CsH2PO3Se in Cm | r2SCAN shifted to the HSE06 gap | onset of direct absorption at 1 per μm: 5.16 eV | calculated onset above band gap: 0.09 eV | onset of direct absorption at 10 per μm: 6.03 eV | direct absorption at 589 nm: 0.00 per μm | efficiency of an ideal solar cell 0.5 μm thick by direct absorption: 0.0 %
Rb2ZnCl4 (rubidium tetrachlorozincate) in Pnma | r2SCAN+rVV10 shifted to the HSE06 gap | onset of direct absorption at 1 per μm: 6.08 eV | calculated onset above band gap: 0.10 eV | onset of direct absorption at 10 per μm: 6.83 eV | direct absorption at 589 nm: 0.00 per μm | efficiency of an ideal solar cell 0.5 μm thick by direct absorption: 0.0 %
natrochalcite-type RbCu2H3Se2O10 | r2SCAN shifted to the HSE06 gap | onset of direct absorption at 1 per μm: 4.24 eV | calculated onset above band gap: 0.10 eV | onset of direct absorption at 10 per μm: 4.27 eV | direct absorption at 589 nm: 0.00 per μm | efficiency of an ideal solar cell 0.5 μm thick by direct absorption: 0.0 %
ScAl(BO3)2 in R-3 | r2SCAN shifted to the HSE06 gap | onset of direct absorption at 1 per μm: 6.77 eV | calculated onset above band gap: 0.33 eV | onset of direct absorption at 10 per μm: 6.93 eV | direct absorption at 589 nm: 0.00 per μm | efficiency of an ideal solar cell 0.5 μm thick by direct absorption: 0.0 %
CsRbBe2Br6 in C2/c | r2SCAN+rVV10 shifted to the HSE06 gap | onset of direct absorption at 1 per μm: 6.05 eV | calculated onset above band gap: 0.39 eV | onset of direct absorption at 10 per μm: 6.66 eV | direct absorption at 589 nm: 0.00 per μm | efficiency of an ideal solar cell 0.5 μm thick by direct absorption: 0.0 %
C5H8LiNO4 in P1 | r2SCAN+rVV10 shifted to the HSE06 gap | onset of direct absorption at 1 per μm: 6.92 eV | calculated onset above band gap: 0.08 eV | onset of direct absorption at 10 per μm: 7.21 eV | direct absorption at 589 nm: 0.00 per μm | efficiency of an ideal solar cell 0.5 μm thick by direct absorption: 0.0 %
Sr2HfO4 in I4_1/acd | r2SCAN shifted to the HSE06 gap | onset of direct absorption at 1 per μm: 5.70 eV | calculated onset above band gap: 0.17 eV | onset of direct absorption at 10 per μm: 6.07 eV | direct absorption at 589 nm: 0.00 per μm | efficiency of an ideal solar cell 0.5 μm thick by direct absorption: 0.0 %
GaAlO3 in R32 | r2SCAN shifted to the HSE06 gap | onset of direct absorption at 1 per μm: 6.19 eV | calculated onset above band gap: 0.16 eV | onset of direct absorption at 10 per μm: 6.83 eV | direct absorption at 589 nm: 0.00 per μm | efficiency of an ideal solar cell 0.5 μm thick by direct absorption: 0.0 %
Sr2Mn(CO3)F5 in P2_1/c | r2SCAN+U shifted to the HSE06 gap | onset of direct absorption at 1 per μm: 3.48 eV | calculated onset above band gap: 0.12 eV | onset of direct absorption at 10 per μm: 4.38 eV | direct absorption at 589 nm: 0.00 per μm | efficiency of an ideal solar cell 0.5 μm thick by direct absorption: 1.1 %
Rb3NiO3 in Cmcm | r2SCAN+U shifted to the HSE06 gap | onset of direct absorption at 1 per μm: 2.84 eV | calculated onset above band gap: 0.03 eV | onset of direct absorption at 10 per μm: 2.84 eV | direct absorption at 589 nm: 0.00 per μm | efficiency of an ideal solar cell 0.5 μm thick by direct absorption: 4.9 %
C22H24O16Pr2 in P-1 | r2SCAN+rVV10 shifted to the HSE06 gap (remark: 4f levels left out) | onset of direct absorption at 1 per μm: 4.68 eV | calculated onset above band gap: 0.09 eV | onset of direct absorption at 10 per μm: 4.68 eV | direct absorption at 589 nm: 0.00 per μm | efficiency of an ideal solar cell 0.5 μm thick by direct absorption: 0.0 %
Tl3Cd2MnCl9 in P-3m1 | r2SCAN+U+rVV10 shifted to the HSE06 gap | onset of direct absorption at 1 per μm: 4.54 eV | calculated onset above band gap: 1.37 eV | onset of direct absorption at 10 per μm: 5.24 eV | direct absorption at 589 nm: 0.00 per μm | efficiency of an ideal solar cell 0.5 μm thick by direct absorption: 0.1 %
Cs2TaSeCl5 in I4mm | r2SCAN+rVV10 shifted to the HSE06 gap | onset of direct absorption at 1 per μm: 3.42 eV | calculated onset above band gap: 0.53 eV | onset of direct absorption at 10 per μm: 3.47 eV | direct absorption at 589 nm: 0.00 per μm | efficiency of an ideal solar cell 0.5 μm thick by direct absorption: 2.2 %
NiGeO3 in Pmma | r2SCAN+U shifted to the HSE06 gap | onset of direct absorption at 1 per μm: 3.84 eV | calculated onset above band gap: 0.97 eV | onset of direct absorption at 10 per μm: 4.51 eV | direct absorption at 589 nm: 0.00 per μm | efficiency of an ideal solar cell 0.5 μm thick by direct absorption: 0.5 %
BaSn2O2(OH)2 in P2_1/m | r2SCAN+rVV10 shifted to the HSE06 gap | onset of direct absorption at 1 per μm: 2.98 eV | calculated onset above band gap: 0.33 eV | onset of direct absorption at 10 per μm: 3.52 eV | direct absorption at 589 nm: 0.00 per μm | efficiency of an ideal solar cell 0.5 μm thick by direct absorption: 4.2 %
C13H18BrNO2S in P-1 | r2SCAN+rVV10 shifted to the HSE06 gap | onset of direct absorption at 1 per μm: 5.05 eV | calculated onset above band gap: 0.06 eV | onset of direct absorption at 10 per μm: 5.05 eV | direct absorption at 589 nm: 0.00 per μm | efficiency of an ideal solar cell 0.5 μm thick by direct absorption: 0.0 %
SrSmInBr6 in P-31c | r2SCAN+rVV10 shifted to the HSE06 gap (remark: 4f levels left out) | onset of direct absorption at 1 per μm: 3.94 eV | calculated onset above band gap: 0.26 eV | onset of direct absorption at 10 per μm: 4.14 eV | direct absorption at 589 nm: 0.00 per μm | efficiency of an ideal solar cell 0.5 μm thick by direct absorption: 0.1 %
YInS3 in Ama2 | r2SCAN+rVV10 shifted to the HSE06 gap | onset of direct absorption at 1 per μm: 3.16 eV | calculated onset above band gap: 0.13 eV | onset of direct absorption at 10 per μm: 3.83 eV | direct absorption at 589 nm: 0.00 per μm | efficiency of an ideal solar cell 0.5 μm thick by direct absorption: 3.2 %
BaHAsO4·H2O in Pbca | r2SCAN shifted to the HSE06 gap | onset of direct absorption at 1 per μm: 6.59 eV | calculated onset above band gap: 0.43 eV | onset of direct absorption at 10 per μm: 7.23 eV | direct absorption at 589 nm: 0.00 per μm | efficiency of an ideal solar cell 0.5 μm thick by direct absorption: 0.0 %
maricite-type AgMgVO4 | r2SCAN shifted to the HSE06 gap | onset of direct absorption at 1 per μm: 3.97 eV | calculated onset above band gap: 0.15 eV | onset of direct absorption at 10 per μm: 4.11 eV | direct absorption at 589 nm: 0.00 per μm | efficiency of an ideal solar cell 0.5 μm thick by direct absorption: 0.0 %
C6H8Cl4N4Pt in C2/c | r2SCAN+rVV10 shifted to the HSE06 gap | onset of direct absorption at 1 per μm: 3.47 eV | calculated onset above band gap: 0.23 eV | onset of direct absorption at 10 per μm: 3.90 eV | direct absorption at 589 nm: 0.00 per μm | efficiency of an ideal solar cell 0.5 μm thick by direct absorption: 1.5 %
BaSr2(BO3)2 in C2/m | r2SCAN shifted to the HSE06 gap | onset of direct absorption at 1 per μm: 5.93 eV | calculated onset above band gap: 1.24 eV | onset of direct absorption at 10 per μm: 6.94 eV | direct absorption at 589 nm: 0.00 per μm | efficiency of an ideal solar cell 0.5 μm thick by direct absorption: 0.0 %
orthorhombic lanthanum ferrite in Pnma | r2SCAN+U shifted to the HSE06 gap | onset of direct absorption at 1 per μm: 3.75 eV | calculated onset above band gap: 0.10 eV | onset of direct absorption at 10 per μm: 3.95 eV | direct absorption at 589 nm: 0.00 per μm | efficiency of an ideal solar cell 0.5 μm thick by direct absorption: 0.4 %
C22H15ClN2 in P-1 | r2SCAN+rVV10 shifted to the HSE06 gap | onset of direct absorption at 1 per μm: 3.42 eV | calculated onset above band gap: 0.04 eV | onset of direct absorption at 10 per μm: 3.47 eV | direct absorption at 589 nm: 0.00 per μm | efficiency of an ideal solar cell 0.5 μm thick by direct absorption: 1.6 %